Simulation summary

crystal & space group & system & method & result \\
\hline
tetragonal SnHgCuAgS4 & I-4 & +0.5% biaxial strain in the (100) plane & r2SCAN & energy relative to the unstrained cell 0.184 meV/atom; mean in-plane stress, positive in tension 0.258 GPa \\
sphalerite (zinc(II) sulfide) & - & -3% biaxial strain in the (111) plane, other dimensions held & PBEsol & energy relative to the unstrained cell 23.00 meV/atom; mean in-plane stress, positive in tension -6.492 GPa \\
rhombohedral SnLa2SrO6 & R-3 & -4.5% uniaxial strain along [11-20] & PET-OMat-S (machine-learned potential) & energy relative to the unstrained cell 14.07 meV/atom; uniaxial stress, positive in tension -5.947 GPa \\
kesterite ZnCu2GeTe4 & - & +1% biaxial strain in the (110) plane & r2SCAN & energy relative to the unstrained cell 1.780 meV/atom; mean in-plane stress, positive in tension 1.039 GPa \\
monoclinic magnesium metastannate (MgSnO3) & P2_1/m & -1.6% uniaxial strain along [010] & PET-OMat-S (machine-learned potential) & energy relative to the unstrained cell 2.152 meV/atom; uniaxial stress, positive in tension -3.192 GPa \\
cubic Cu3SbS4 & P-43m & +2.4% uniaxial strain along [111], other dimensions held & HSE06 & energy relative to the unstrained cell 4.372 meV/atom; uniaxial stress, positive in tension 2.902 GPa \\
tetragonal HfCu2MgTe4 & I-42m & -3% biaxial strain in the (001) plane & PET-OMAD-S (machine-learned potential) & energy relative to the unstrained cell 7.213 meV/atom; mean in-plane stress, positive in tension -1.338 GPa \\
Sr4NiPtCu2P4 & Imm2 & +2% biaxial strain in the (001) plane & HSE06 & energy relative to the unstrained cell 7.497 meV/atom; mean in-plane stress, positive in tension 2.836 GPa \\
rhombohedral Zn3Cd4S6Se & R3m & -1% biaxial strain in the (0001) plane & r2SCAN & energy relative to the unstrained cell 1.575 meV/atom; mean in-plane stress, positive in tension -1.100 GPa \\
monoclinic SbNTe & P2_1/c & +3% biaxial strain in the (001) plane & rVV10 & energy relative to the unstrained cell 1.351 meV/atom; mean in-plane stress, positive in tension 0.224 GPa \\
cubic AgFr2AsCl6 & Fm-3m & +2.4% biaxial strain in the (001) plane, other dimensions held & r2SCAN & energy relative to the unstrained cell 6.228 meV/atom; mean in-plane stress, positive in tension 1.305 GPa \\
trigonal BiTeF & P3m1 & +1.6% uniaxial strain along [11-20], other dimensions held & rVV10 & energy relative to the unstrained cell 1.814 meV/atom; uniaxial stress, positive in tension 1.387 GPa \\
orthorhombic Si7C & Pmm2 & +1.2% uniaxial strain along [010] & r2SCAN & energy relative to the unstrained cell 1.587 meV/atom; uniaxial stress, positive in tension 2.354 GPa \\
matlockite-type BaFCl & - & +2.4% shear strain between [001] and [110] & r²SCAN+D4 & energy relative to the unstrained cell 0.900 meV/atom; shear stress 0.518 GPa \\
monoclinic Hg3Cd2STe4 & Cm & -1.6% uniaxial strain along [010] & r2SCAN & energy relative to the unstrained cell 1.084 meV/atom; uniaxial stress, positive in tension -0.652 GPa \\
tetragonal HgNa2Se2 & I4/mmm & -0.8% biaxial strain in the (001) plane & PET-OMat-S (machine-learned potential) & energy relative to the unstrained cell 0.563 meV/atom; mean in-plane stress, positive in tension -0.378 GPa \\
tetragonal digallium pentatelluride (Ga2Te5) & I4/m & +0.75% uniaxial strain along [100] & MACE-MPA-0 (machine-learned potential) & energy relative to the unstrained cell 0.182 meV/atom; uniaxial stress, positive in tension 0.234 GPa \\
trigonal Sc2MgGeO6 & P-3m1 & +1.6% biaxial strain in the (0001) plane & rigid-ion Morse (force field) & energy relative to the unstrained cell 3.885 meV/atom; mean in-plane stress, positive in tension 2.801 GPa \\
OsRuFe2P8 & C2/m & +1% uniaxial strain along [001] & r2SCAN & energy relative to the unstrained cell 2.012 meV/atom; uniaxial stress, positive in tension 4.623 GPa \\
orthorhombic ZnBeSeTe & Pmm2 & +0.5% uniaxial strain along [001] & r2SCAN & energy relative to the unstrained cell 0.108 meV/atom; uniaxial stress, positive in tension 0.332 GPa \\
rhombohedral Sc4Ba3O9 & R-3 & +1.5% biaxial strain in the (11-20) plane & r²SCAN+rVV10 & energy relative to the unstrained cell 5.564 meV/atom; mean in-plane stress, positive in tension 4.089 GPa \\
In2Ga2As3Sb & P3m1 & +1.6% uniaxial strain along [1-100], other dimensions held & PBEsol & energy relative to the unstrained cell 1.937 meV/atom; uniaxial stress, positive in tension 1.411 GPa \\
orthorhombic Mg3HgTe4 & Amm2 & +1% uniaxial strain along [001] & LDA & energy relative to the unstrained cell 0.217 meV/atom; uniaxial stress, positive in tension 0.213 GPa \\
monoclinic BiYNa2Te4 & P2/m & -2% biaxial strain in the (100) plane & r2SCAN & energy relative to the unstrained cell 4.560 meV/atom; mean in-plane stress, positive in tension -1.157 GPa \\
tetragonal NbSbP2O10 & P4mm & +1.6% biaxial strain in the (001) plane & PET-MAD-S 1.6 (machine-learned potential) & energy relative to the unstrained cell 6.702 meV/atom; mean in-plane stress, positive in tension 5.680 GPa \\
cinnabar-type mercury oxide & - & +4.5% biaxial strain in the (11-20) plane & rVV10 & energy relative to the unstrained cell 12.83 meV/atom; mean in-plane stress, positive in tension 2.610 GPa \\
tetragonal Sn2Pb3SeTe4 & I4mm & +2.4% uniaxial strain along [100] & PET-OMAD-S (machine-learned potential) & energy relative to the unstrained cell 1.830 meV/atom; uniaxial stress, positive in tension 0.786 GPa \\
monoclinic Al3InN3P & Pm & -2.25% biaxial strain in the (001) plane, other dimensions held & SevenNet-0+D3(BJ) (machine-learned potential) & energy relative to the unstrained cell 12.07 meV/atom; mean in-plane stress, positive in tension -6.496 GPa \\
triclinic CaSrSb4 & P-1 & -0.5% biaxial strain in the (001) plane & PET-OMat-S (machine-learned potential) & energy relative to the unstrained cell 0.347 meV/atom; mean in-plane stress, positive in tension -0.363 GPa \\
rhombohedral W4Ta & R-3m & +2% biaxial strain in the (11-20) plane, other dimensions held & EAM (force field) & energy relative to the unstrained cell 24.88 meV/atom; mean in-plane stress, positive in tension 11.68 GPa \\
tetragonal hafnium zirconate (HfZrO4) & P-4m2 & +3% shear strain between [001] and [110] & vdW-DF-cx & energy relative to the unstrained cell 1.130 meV/atom; shear stress 1.001 GPa \\
rhombohedral ScLuB2O6 & R-3 & +1% uniaxial strain along [0001] & PET-OMat-S (machine-learned potential) & energy relative to the unstrained cell 0.458 meV/atom; uniaxial stress, positive in tension 1.377 GPa \\